r2SCAN meta-GGA run on cubic Zn4P6ON12 (I-43m), (100) face finished: surface energy = 2.19 J/m²
r2SCAN+rVV10 run on monoclinic CaAcTeI3 (P21/m), (10-2) face finished: surface energy = 0.22 J/m²
r2SCAN meta-GGA run on monoclinic HfZr2 (Cm), (51-1) face finished: surface energy = 1.92 J/m²
r2SCAN meta-GGA run on YNi2Ge2 (I4/mmm), (112) surface, no spin finished: surface energy = 1.54 J/m²